rev-vdW-DF2 gives the reaction AlH(Cp)* → AlH* + (Cp)* on Al-terminated D023-ZrAl3(110) (remark: this method missed its lab check) a forward activation barrier from the adsorbed reactant of 0.46 eV. r²SCAN predicts that an O atom (bonded to 1 In and 3 Zn; 3.15 Å from the defect) at an O vacancy (charge +2; the missing O was bonded to 4 Zn; nearest metals Zn at 2.0 Å, Zn at 2.1 Å, Zn at 2.3 Å, Zn at 2.5 Å and Zn at 3.3 Å) in amorphous In-Zn mixed oxide with a molar In-to-Zn ratio of 1:5 (remark: not checked against measurements; a learned potential made the glass; includes a lasting rearrangement of the glass; without the cell's charged background, about 0.2 eV higher per unit of positive charge; with the core hole its sign may differ) has an O 1s binding energy shift in the initial-state approximation, relative to the O mean in the pristine film of -0.04 eV and an initial-state contribution to the O 1s binding energy shift, referenced to the same atom with no defect present of 0.04 eV. optB88-vdW//rev-vdW-DF2 gives CH3O adsorbed on Rh(211) precovered with 1.7 (Cp) per nm² (1.78 nm² cell) (remark: the same calculation in rev-vdW-DF2 missed its lab check on clean surfaces; the search may have missed a lower arrangement of the layer; the clean surface's cell may differ in width) a shift in adsorption energy vs. the clean surface (positive if weaker) of 0.04 eV. PBEsol on rescaled r2SCAN geometries gives a free-standing [110] nanowire (d = 0.65 nm) of Ta2Si (I4/mcm, no. 140) (modeled as a periodic Ta12Si6 cell of 18 atoms) a density of states at the Fermi level of 0.441 states/(eV atom). HSE06 on r2SCAN+rVV10 geometries gives polar orthorhombic (Pca21) Hf0.5Zr0.5O2 ((101)-oriented film at -1% biaxial strain, single Hf16Zr16O64 special quasirandom structure, lowest unconstrained polarization-switching path found for 32 formula units) a calculated band-gap energy (at the transition state) of 5.7 eV. r²SCAN predicts that an In atom (bonded to 6 O; 3.86 Å from the defect) at an O vacancy (charge +2; the missing O was bonded to 3 In; nearest metals In at 2.2 Å, In at 2.4 Å, In at 2.7 Å, Zn at 2.9 Å and In at 3.4 Å) in amorphous In-Zn mixed oxide with a molar In-to-Zn ratio of 5:1 (remark: not checked against measurements; a learned potential made the glass; without the cell's charged background, about 0.2 eV higher per unit of positive charge; with the core hole its sign may differ) has an In 1s binding energy shift in the initial-state approximation, relative to the In mean in the pristine film of -0.02 eV and an initial-state contribution to the In 1s binding energy shift, referenced to the same atom with no defect present of 0.36 eV. r2SCAN+rVV10 gives WCl5 adsorbed on silicon (100)-(2×1) with one NH2 and one H on every dimer, the NH2 groups lined up on the same side of the row (coverage 0.85 × 10¹⁴ cm⁻², molecular state) (remark: the gap nearly closes, so it's sensitive to the cell and method) a shortest adsorbate–surface W–N distance of 2.22 Å, a shortest N-H···Cl hydrogen bond length, from surface H to acceptor Cl of 2.47 Å and a largest W-Cl bond length change upon adsorption of 0.115 Å. DD-PBE0 gives the N_O defect in a-Ga-Zn-O (Ga/Zn = 1/2) (where the host O had one 1.77 Å bond to Ga and two bonds to Zn of 1.90 and 1.96 Å) (remark: a learned potential made the glass; not checked against measurements, and a related check on crystals missed; one site in one model) an energy of the oxygen vacancy filling reaction with half a molecule of N2 (defect charge 0 unfilled and -1 filled, Fermi level at the conduction band minimum, negative if favoured) of 0.00 eV and an energy of the oxygen vacancy filling reaction with half a molecule of N2 (defect charge +2 unfilled and -1 filled, Fermi level at the conduction band minimum, negative if favoured) of -2.62 eV. transition-state theory on RPBE with PBEsol's prefactor predicts that an individual Os atom on the (0001) surface of Hf (remark: the same calculation in r2SCAN+rVV10 missed its lab check on barriers; the slab's magnetism may be an artefact) has a surface-diffusion hop rate per path, lowest-barrier direction, 25 °C of 3.5e+07 s⁻¹, a surface-diffusion hop rate per path, lowest-barrier direction, 100 °C of 3.4e+08 s⁻¹, a surface-diffusion hop rate per path, lowest-barrier direction, 250 °C of 4.6e+09 s⁻¹ and a surface-diffusion hop rate per path, lowest-barrier direction, 400 °C of 2e+10 s⁻¹. RPBE on r2SCAN geometries gives vacancy-mediated Sb diffusion in NiSi (Pnma, no. 62) (Si-site species + V_Si pair, cell setting with b < a < c) (remark: not checked against measurements) a binding energy of the solute–vacancy pair (positive values mean binding) of 0.50 eV. r2SCAN+rVV10 gives antipolar orthorhombic (Pbca) HfO2 with Pr on 12.5% of the cation sites and compensating vacancies on 3.12% of the O sites (stress-free, one quasi-random Hf28Pr4O62 cell) an effective coordination number of Pr of 7.0, a mean bond length around Pr of 2.388 Å, an effective coordination number of Hf of 6.5, a mean bond length around Hf of 2.125 Å, an effective coordination number of O of 3.3 and a mean bond length around O of 2.139 Å. optB88-vdW//rev-vdW-DF2 predicts that the surface reaction Si3H8* → SiH3SiH2SiH2* + H* on silicon-terminated CoSi2(111) precovered with 0.7 iPr-dad/nm² (1.49 nm² cell, iPr-dad: 1,4-diisopropyl-1,4-diazabutadiene) (remark: the same calculation in rev-vdW-DF2 missed its lab check on clean surfaces' barriers; an adsorbed state may be short-lived) has a reverse reaction barrier with respect to separately adsorbed products of 1.42 eV.